DFT results

When the reaction Si-OH + HBr → Si-Br + H2O of one molecule with one Si-OH bond in SiO2 (amorphous, Si:OH = 6:1, model formula Si36O75H6) (at one 1.61 Å bond picked for a low transition state, with the attacked Si bonded to 4 O, and the leaving O to 1 H and 1 Si at an angle of 125° to the bond, at the transition state) is calculated with r2SCAN+rVV10 (remark: the glass is a bond-switching model; the highest of 2 saddles), the QTAIM charge of the attacked Si center is 3.16 e, the Bader charge on the leaving O atom is -1.34 e, the partial charge (Bader) on the molecule's Br is -0.67 e and the Bader charge q(H) of the transferred atom is 0.65 e.

We ran transition-state theory on RPBE with r2SCAN+rVV10's prefactor on a single Na adatom on clean TaC(100) (remark: the same calculation in r2SCAN+rVV10 missed its lab check on barriers; the program warned about an electronic state; only a scale, as the barrier is under 3 kT) and found that its rate constant k_hop(100 °C) per path, easiest direction is 9.4e+10 s⁻¹, its rate constant k_hop(250 °C) per path, easiest direction is 2e+11 s⁻¹ and its rate constant k_hop(400 °C) per path, easiest direction is 3e+11 s⁻¹.

When the etch reaction PdCl2(s) + H(Me2amd)(g) → PdCl(Me2amd)(g) + HCl(g) (Me2amd = N,N'-dimethylacetamidinate) of bulk solid PdCl2 (Pnnm) is calculated with RPBE//r2SCAN+rVV10 (remark: only r2SCAN+rVV10 has a lab check's verdict), the ΔE_rxn per atom removed (overall reaction) is 1.04 eV.

We ran DD-PBE0 on HSE06 geometries on Ti(Al) in AlN (charge 0, spin 1/2, about Cs symmetry, nucleus: Al with 4 N at 1.88 to 1.90 Å, 3.16 Å from the atom with the most spin, mean of 2 alike) (remark: the isotropic part lacks core polarization) and found that its ²⁷Al Fermi contact coupling A_iso is 8.72 MHz and its b(²⁷Al) = (A∥ − A_iso)/2 is 0.92 MHz.

When the dissociation of SiH2I2* into SiHI2* and H* on the Si-terminated Mo3Si(110) surface precovered with 8.9 Si atoms/nm² (1.35 nm² cell) is calculated with harmonic transition-state theory on optB88-vdW//rev-vdW-DF2 (remark: the same calculation in rev-vdW-DF2 missed its lab check on clean surfaces' barriers; an adsorbed state may be short-lived; DFT didn't follow the whole path), the base-10 logarithm of the per-site reverse rate constant in s⁻¹ at 300 °C and unit coverages is 3.8.

When a V_S carrying 2 extra F atoms near the amorphous HfO2/single-layer MoS2 interface (1.5 Å into the monolayer MoS2 from interface 1) is calculated with HSE06+D3(BJ) (remark: one site in one model), the total spin magnetization in charge state -1 is 1 Bohr magnetons and the Hirshfeld spin on the main spin-bearing atom, Mo, q = -1 is 0.79 Bohr magnetons.

When the etch step HCl(g) → Cl (on 2 Zr) + H (on 1 O), with the surface's O-Zr formed (HCl splitting its H-Cl bond, starting over Zr and O) on bare (001) surface of monoclinic ZrO2 (1.07 nm² cell) is calculated with HSE06-D3(BJ)//r2SCAN+rVV10 (remark: not checked against measurements; the surface is metastable, as it has a lower form), the ΔE (separated reactants → product) is -1.68 eV.

When tetragonal (P42/nmc) ZrO2 co-doped with 3.12 at.% Ge and 3.12 at.% Sn (cation basis) (stress-free, one quasi-random Zr30GeSnO64 cell) is calculated with HSE06 on r2SCAN+rVV10 geometries (remark: not checked against measurements), the offset of the highest occupied level from that of the polar Pca2_1 phase, aligned at the anions is -0.13 eV and the CBM relative to the polar Pca21 phase's CBM, anion-aligned is 0.22 eV.

When Pca2₁ HfO2 with Sr on 3.12% and Mo on 3.12% of the cation sites (stress-free, one quasi-random Hf30SrMoO64 cell) is calculated with HSE06 (remark: not checked against measurements), the VRH bulk modulus is 176 GPa and the shear modulus (Voigt–Reuss–Hill average) is 104 GPa.

We ran r²SCAN on O vacancy close to the GaN(1-100)/SiO2 interface (0.7 Å into the amorphous SiO2 from interface 1, total charge 0, reaction: the O vacancy + H2 → 2 H on its cations) (remark: one path at one site in one model; an end point may not be fully relaxed; the path dips below its end; the end differs between HSE06 and r2SCAN; not checked against measurements) and found that its final-state energy relative to the isolated neutral site and gas-phase H2 is 1.26 eV.

When an extra Li atom in amorphous TiSi2O6 (charge +1, mean over cells) is calculated with RPA on r2SCAN's orbitals (remark: not checked against measurements; a learned potential made the glass; from 1 of 2 cells), the barrier change versus r2SCAN for 10 Å migration from the most stable site is -0.09 eV.

We ran HSE06 (relaxed in HSE06) on O interstitial defect in amorphous In2O3 (mean over sites) (remark: a learned potential made the glass; not checked against measurements, and a related check on crystals missed) and found that its (0/1-) thermodynamic transition level below the conduction band edge is 0.28 eV, its (1-/2-) thermodynamic transition level below the conduction band edge is 0.98 eV and its (1-/2-) thermodynamic transition level above the valence band edge is 1.08 eV.

We ran HSE06 on the (Cl(C)–C(Si)) defect complex in 4H-SiC (4H polytype, charge +2, spin 1/2, on the hexagonal site of Si and the quasi-cubic site of C, about Cs symmetry, nucleus: Si with 4 C at 1.90 to 1.98 Å, 3.2 Å from the atom with the most spin) (remark: the isotropic part lacks core polarization) and found that its isotropic HFCC of ²⁹Si is -116 MHz and its ²⁹Si anisotropic HFCC A_aniso (A∥ = A_iso + 2A_aniso) is -6.13 MHz.

We ran PBEsol on HSE06 geometries on Tc(Ti) in rutile TiO2 (charge -1, spin 1, about D2h symmetry, nucleus: Ti with 6 O at 1.86 to 2.05 Å, 2.84 Å from the atom with the most spin, mean of 2 alike) (remark: not checked against measurements) and found that its e²qQ/h of ⁴⁷Ti is 17.3 MHz.

We ran r2SCAN+rVV10 + transition-state theory with a kT/h prefactor on a regular Al-O bond in the near-interface region of Al2O3 on the (0001) surface of GaN (1.1 Å into the amorphous Al2O3 from interface 2, the N face, (000-1), of GaN against Al2O3, total charge 0, reaction: among the atoms of Al-O + HF, a step that breaks Al-O and O-H and forms Al-O and O-H) (remark: one path at one site in one model; a more direct path may be much lower; more than one step, with one saddle converged; not checked against measurements) and found that its log₁₀ of the forward reaction rate (s⁻¹) including zero-point energy at 125 °C is -16.0, its log₁₀ of the forward reaction rate (s⁻¹) including zero-point energy at 400 °C is -3.9, its log10(k_reverse [s⁻¹]) at 125 °C, incl. ZPE is -11.2 and its log10(k_reverse [s⁻¹]) at 400 °C, incl. ZPE is -1.1.

When oxygen vacancy near the a-Al2O3/a-SiO2 interface (3.2 Å into the amorphous Al2O3 from interface 2, at a site bonded to 3 Al) is calculated with HISS (remark: one site in one model; not converged with the cell's size; an unsure charge correction; a lower structure may be missing; the same calculation in HSE06 missed its lab check), the U_eff = E(q+1) + E(q−1) − 2E(q) at q = +1 is -1.13 eV.

When an ordered monolayer of the thiol C7H8S (R-SH → RS* + H*, R = benzyl, H* on a surface anion) on unfunctionalized GaN(10-10) is calculated with r2SCAN+rVV10 on rev-vdW-DF2 geometries (remark: not checked against measurements; a small difference, which magnifies errors), the ΔE_rxn per additional molecule for a coverage change from 2.43 to 3.04 nm⁻² (exothermic if negative) is -2.6 eV and the ΔE_rxn per additional molecule for a coverage change from 3.04 to 4.06 nm⁻² (exothermic if negative) is -3.4 eV.

When As(i) in WO3 (P21/c, no. 14) is calculated with HSE06 (remark: this charge state isn't settled), the distance between As and its nearest neighbor O in the +5 charge state is 1.82 Å.

We ran PW6B95-D3(BJ)//ωB97X-D3(BJ) on the gas-phase ligand exchange Pt(acac)2 + Al(CH3)2Cl → Pt(acac)Cl + Al(acac)(CH3)2 (acac: acetylacetonate) (remark: not checked against measurements) and found that its reaction enthalpy ΔHr (298 K) is 15.3 kJ/mol.

We ran PBEsol on HSE06 geometries on Ir(Sn) in rutile SnO2 (charge +1, spin 1, about D2h symmetry, nucleus: Sn with 6 O at 2.05 to 2.09 Å, 3.21 Å from the atom with the most spin, mean of 2 alike) and found that its spin density integrated over the atom's Voronoi cell is -0.002 electrons.

When wurtzite AlN with 16.7% Zn and 16.7% Ge on the cation sublattice (stress-free, one quasi-random Al32Zn8Ge8N48 cell, uniform polarization reversal through the layered hexagonal structure) is calculated with r2SCAN+rVV10 (remark: not checked against measurements), the ferroelectric switching barrier is 334.7 meV per formula unit, the energy difference between the reversed and initial states at fixed dopant positions is -3.2 meV per formula unit and the c-axis spontaneous polarization, half the polarization change on switching is 136.1 μC cm⁻².

We ran r2SCAN on HSE06 geometries on the (H(i)–Al(Hf)) defect complex in HfZrO4 (Pc, no. 7) (polar orthorhombic phase, Hf and Zr in alternate (001) planes, charge -1, spin 1/2, about C1 symmetry, nucleus: Zr with 7 O at 2.07 to 2.25 Å, 3.54 Å from the atom with the most spin) (remark: not checked against measurements; this charge is never the stable one) and found that its ⁹¹Zr quadrupole coupling constant CQ is -26.1 MHz.

We ran LAK on r2SCAN geometries on an O atom (bonded to 3 In; to 3 In and 1 Ga without the defect; 3.65 Å from the defect) at an O vacancy holding one H (charge -1; as H on metal; the missing O was bonded to 3 In and 1 Ga; nearest metals Ga at 1.7 Å, In at 2.0 Å, In at 2.4 Å, In at 2.7 Å and In at 2.9 Å) in amorphous In-Ga oxide (In:Ga = 1:1) (remark: such values missed their lab check; a learned potential made the glass; the structure isn't a minimum in HSE06; it may ionize in a larger cell; metals trap two of the electrons, and in HSE06 such forms are almost never as stable as charge +1) and found that its C_Q(¹⁷O) is 2.92 MHz.

When an H atom (neighbours Zn at 1.61 Å (which has 3 O), Zn at 1.62 Å (3 O); nearest O at 2.69 and 2.83 Å) at interstitial H (charge -1; as H on metal; nearest metals Zn at 1.6 Å, Zn at 1.6 Å, Ga at 3.0 Å, Zn at 3.5 Å and Zn at 3.6 Å) in amorphous Ga-Zn oxide (Ga:Zn = 1:2) is calculated with HSE06 on r2SCAN geometries (remark: such values missed their lab check, which had only other elements; a learned potential made the glass; usually not the lowest form at this charge; includes a lasting rearrangement of the glass), the ²H quadrupole coupling constant C_Q is 0.085 MHz and the asymmetry parameter of the nuclear quadrupole interaction is 0.33.

When one niobium atom incorporated on the nickel sublattice of NiSi at 1.6 Å below the Ni/Si-terminated (010) face (axes b < a < c) is calculated with r2SCAN+rVV10 on rescaled rev-vdW-DF2 geometries (remark: the same calculation in rev-vdW-DF2 missed its lab check on pure metals; metastable, as a structure with a displaced host atom lies lower), the formation energy of substitutional Nb on the Ni site, referenced to solid Nb and ferromagnetic solid Ni is 0.85 eV and the E_seg (vs. equivalent site 5.0 Å deep, negative when this site is preferred) is -1.28 eV.

When an O vacancy with added 2 H near the interface of SiO2 on the polar faces of 4H-SiC (model 3) (0.8 Å into the amorphous SiO2 from interface 1, the Si face, (0001), of 4H-SiC against SiO2) is calculated with r²SCAN (remark: one site in one model; shallow levels aren't counted), the favored charge state with the Fermi energy at the 4H-SiC VBM is 2 e and the stable charge q for a Fermi energy at the 4H-SiC conduction-band edge is 0.00 e.

When the (V(O)–S(O)) defect complex in θ-Al2O3 (C2/m, no. 12) (in the lowest form on its migration path) is calculated with r²SCAN (remark: a rival form or path lies close; not checked against measurements), the lowest principal value of the force dipole tensor at defect charge q = +2, Fermi level at the top of the valence band (positive when it dilates the crystal) is 13.0 eV, the intermediate principal value of the elastic dipole tensor (positive = expansive) for charge state +2, Fermi level at the VBM is 20.3 eV and the maximum principal elastic dipole, charge +2, EF − E_VBM = 0 (positive for expansion) is 31.3 eV.

We ran PBEsol on r2SCAN geometries on Ga(B) in ZrB2 (P6/mmm, no. 191) (remark: not checked against measurements; may not be converged with the cell's size) and found that its solution energy of Ga relative to bulk Ga and bulk B is 2.85 eV.

When a Si atom (bonded to 3 O at 1.71 Å and 1 Hf at 3.13 Å; 1.3 Å from the defect's centre; 1.6 Å into the amorphous SiO2 from the Si/SiO2 interface at the channel's upper face) at an O vacancy (charge 0; 2.2 Å into the amorphous SiO2 from the SiO2/HfO2 interface nearest the channel's upper face) in a stack of HfO2/SiO2 on Si(110) is calculated with PBEsol ΔSCF on HSE06 geometries (remark: atoms' shifts narrowly missed their lab check; one small model of the interface; the frozen core made Si's shifts 12% too large in test molecules), the Si 2p core-level shift relative to the same atom in the defect-free structure is -1.10 eV, the initial-state contribution to the Si 2p core-level shift relative to the same atom without the defect is -0.57 eV and the Si 2p ΔBE, final-state part (with defect minus without, same atom) is -0.53 eV.

When Zr-doped wurtzite AlN with Zr on 6.25% of cation sites and charge-compensating vacancies on 2.08% of cation sites ((0001) film at -2% biaxial strain, one quasi-random Al44Zr3N48 cell, lowest unconstrained path found for polarization reversal in 48 formula units) is calculated with r²SCAN (remark: not checked against measurements), the ferroelectric switching barrier is 74.5 meV per formula unit.

We ran r2SCAN+rVV10 on (001)-oriented polar orthorhombic Hf0.5Zr0.5O2 (space group Pca2_1) between short-circuited oxygen-terminated IrO2(100) electrodes (8 cation planes thick, ordered alloy, rutile IrO2 strained to fit the film, abrupt single-domain model, polarization counted from cubic fluorite, with 1 O removed for each outermost cation at its top interface, polarized away from the top interface, planes counted from the interface that the polarization points away from) (remark: not checked against measurements; an electrode reconstructed) and found that its LDOS at EF (cation plane 1) is 0.073 per eV per cation, its LDOS at EF (cation plane 2) is 0.0043 per eV per cation, its LDOS at EF (cation plane 3) is 0.00030 per eV per cation, its LDOS at EF (cation plane 4) is 2.1e-05 per eV per cation, its LDOS at EF (cation plane 5) is 1.4e-05 per eV per cation and its LDOS at EF (cation plane 6) is 0.00016 per eV per cation.

When Sn at a (11-22)[1-100] STGB in hcp Ru (substituting for Ru, 4.23 solute atoms per nm²) is calculated with r2SCAN + Landauer transport (remark: this method missed its lab check on pure metals' clean boundaries; may not be converged), the change in specific resistance relative to the clean grain boundary is 0.29 fΩ m², the RA is 0.682 fΩ m², the average reflection probability R is 53.4 % and the areal Landauer conductance is 0.7825 ×10¹⁵ S/m².